DFT results

GGA-PBEsol run on FeGa2BiO6 in R3 (remark: not the ground state; doubtful) finished: mean electron mass = 3.02 m_e
r2SCAN meta-GGA run on RuP4 in C222_1, on the lattice of FeP4 finished: mean electron mass = 0.33 m_e
HSEsol run on PtLuLiGe in F-43m finished: mean electron mass = 5.64 m_e
mTASK run on Be2Hg2ZnTe5 in I-4m2 finished: mean electron mass = 0.17 m_e
DFT-LDA run on HgClI in P2_1/m finished: mean electron mass = 0.43 m_e
r2SCAN+rVV10 run on AlInCl6 in C2 finished: mean electron mass = 0.85 m_e
WC run on AlH3 in R-3c, at 15 GPa finished: mean electron mass = 0.33 m_e
DFT-LDA run on Zn2Ga3AlO8 in R-3m finished: mean electron mass = 0.27 m_e
r2SCAN+D4 run on Sr2BaO3 in C2/c (remark: doubtful) finished: mean electron mass = 0.51 m_e
r2SCAN+rVV10 run on Li2Si3O7 in Pbcm, -0.8% uniaxial strain along [100] finished: mean electron mass = 0.54 m_e
optPBE-vdW run on Pb3Cd2Se5 in R-3m finished: mean electron mass = 0.18 m_e
GGA-PBEsol run on SrBaCl4 in P4/mmm (remark: doubtful) finished: mean electron mass = 0.52 m_e
r2SCAN meta-GGA run on Sr3Ca3As4N2 in P-62m finished: mean electron mass = 0.51 m_e
PBEsol+D3(BJ) run on CdMgLi2P2 in P-4m2 finished: mean electron mass = 0.31 m_e
GGA-PBEsol run on BaSeBr in Immm finished: mean electron mass = 0.55 m_e
r2SCAN meta-GGA run on ThSF2 in Pmmn (remark: doubtful) finished: mean electron mass = 2.40 m_e
SG4 run on AlSeCl7 in P1 (remark: doubtful) finished: mean electron mass = 4.77 m_e
HSEsol run on CdAg2GeS3Se in Cm finished: mean electron mass = 0.15 m_e
optPBE-vdW run on Ge4Se3Te in Pm (remark: doubtful) finished: mean electron mass = 0.31 m_e
rVV10 run on C20H16Br2 in P-1 (remark: doubtful) finished: mean electron mass = 1.55 m_e
WC run on Ag2BaSiS3Se in Cmm2 finished: mean electron mass = 0.21 m_e
MVS run on AlIrNbLi in F-43m finished: mean electron mass = 0.29 m_e
rev-vdW-DF2 run on SbICl6 in P-42_1m (remark: doubtful) finished: mean electron mass = 7.50 m_e
LAK run on monoclinic ZrO2 in P21/c, +1.5% shear strain between [010] and [100] (remark: doubtful: the k-points may have missed a band edge, or a crossing of bands) finished: mean electron mass = 1.92 m_e
HLE16 run on BN in P-6m2, +3% uniaxial strain along [1-100] (remark: doubtful) finished: mean electron mass = 1.40 m_e
GGA-PBEsol run on cubic CaSiO3 perovskite in Pm-3m, at 6 GPa finished: mean electron mass = 0.40 m_e
HSE06 hybrid DFT run on HfCdN2 in I4_1/amd finished: mean electron mass = 0.24 m_e
TM run on SnNaF2Cl in P2_1/m finished: mean electron mass = 0.73 m_e
DFT-LDA run on Ge2HfSiO8 in Pmmm, on the lattice of Ge2TiSiO8 finished: mean electron mass = 0.56 m_e
GGA-PBEsol run on KTlO in C2/m, -3.6% uniaxial strain along [010], other dimensions held finished: mean electron mass = 0.38 m_e
DFT-LDA run on Al4In2As3P3 in P3m1 finished: mean electron mass = 0.34 m_e
HSE06+D3 run on C3H9ClSi in P2_1/m, at 4 GPa finished: mean electron mass = 1.09 m_e